Computed values

According to r2SCAN+D3(BJ), P substituting for Se in PtSeTe (P3m1) (25% P) has a density of states within about 0.4 eV of the Fermi level of 0.256 states/eV per atom.
According to DFT-PBE, trigonal TaSiC2 (P3m1, trigonal) has a density of states within about 0.4 eV of the Fermi level of 0.300 states/eV per atom.
At the revTPSS level, cubic NiTi2 (Fm-3m, cubic) shows a density of states within about 0.4 eV of the Fermi level of 1.545 states/eV per atom.
According to DFT-PBE, a copper atom occupying a manganese lattice site (CuMn) (12-fold site) in orthorhombic Mg2Mn2N (Cmmm, orthorhombic) (on 1 of 12 sublattice sites) has a density of states within about 0.4 eV of the Fermi level of 0.587 states/eV per atom, a spin polarisation near the Fermi level of -5.03 %, a net spin moment of the cell of 3.868 μB and a largest spin moment on one atom of 3.739 μB.
According to DFT-r2SCAN, Pd substituting for Ni (site 4 of 4) in Co3Ni4Cu (P3m1) (25% Pd) has a density of states within about 0.4 eV of the Fermi level of 0.969 states/eV per atom, a spin polarisation near the Fermi level of -70.00 %, a net spin moment of the cell of 7.947 μB and a largest spin moment on one atom of 2.000 μB.
At the DFT-PBEsol level, NiRu3 (Pm-3m) shows a density of states within about 0.4 eV of the Fermi level of 1.337 states/eV per atom, a shear modulus (Hill average) of 166.5 GPa, a Young's modulus (Hill average) of 424.3 GPa, a highest zone-centre vibration of the computed cell of 205.5 cm⁻¹, a Drude plasma energy (mean over directions) of 7.646 eV and a resistivity times mean free path, ρλ (mean over directions) of 4.447 10⁻¹⁶ Ω m².
According to DFT-r2SCAN, a neutral Ga-on-Sb antisite (site 2 of 2) in In2Ga4P3Sb3 (Pmm2) (24-atom cell) has a density of states within about 0.4 eV of the Fermi level of 0.161 states/eV per atom.
According to TPSS, cubic ordered Ga0.5Al0.5Ni (Fm-3m, cubic) has a density of states within about 0.4 eV of the Fermi level of 0.460 states/eV per atom.
At the r2SCAN+D3(BJ) level, a neutral selenium-on-tungsten antisite defect (SeW) in hexagonal NbW2MoSe8 (P-6m2, hexagonal) (36-atom host supercell) shows a density of states within about 0.4 eV of the Fermi level of 0.281 states/eV per atom.
According to DFT (LDA), a bismuth atom occupying a niobium lattice site (BiNb) (site 1 of 2) in orthorhombic Nb2WMoS8 (Pmm2, orthorhombic) (x_Bi = 25%) has a density of states within about 0.4 eV of the Fermi level of 0.417 states/eV per atom.
At the DFT-PBEsol level, a boron atom occupying a nitrogen lattice site (BN) in orthorhombic Hf4C3N (Cmmm, orthorhombic) (on 1 of 4 sublattice sites) shows a density of states within about 0.4 eV of the Fermi level of 0.161 states/eV per atom.
According to PW91, Nb substituting for Zr in ZrTi2N3 (P-3m1) (1 in 4) has a density of states within about 0.4 eV of the Fermi level of 0.387 states/eV per atom.
According to DFT-PBE, a neutral vacancy on the zirconium sublattice (VZr) in C15 ZrNi2 (24-atom host supercell) has a density of states within about 0.4 eV of the Fermi level of 0.922 states/eV per atom.
According to TPSS, rhombohedral YSc6N7 (R-3m, rhombohedral) has a density of states within about 0.4 eV of the Fermi level of 0.037 states/eV per atom.
At the rev-vdW-DF2 level, HfSnSe4 (P2/m) (remark: doubtful) shows a density of states within about 0.4 eV of the Fermi level of 0.228 states/eV per atom.
At the DFT-PBEsol level, a cadmium atom occupying an aluminum lattice site (CdAl) (site 2 of 2) in tetragonal ordered Al0.75In0.25 (I4/mmm, tetragonal) (on 1 of 24 sublattice sites) shows a density of states within about 0.4 eV of the Fermi level of 0.420 states/eV per atom.